[DFT-r2SCAN] Ta solute at the Σ9 (114)[1-10] STGB in fcc Cu, substituted for Cu, areal solute concentration 0.92 atoms/nm² (remark: a lower structure may exist): min. Ta-Cu interatomic distance, d_min = 2.58 angstrom, net atomic charge of the Ta solute from Bader analysis = 1.21 e, dilation normal to the GB plane relative to the clean GB = 0.05 angstrom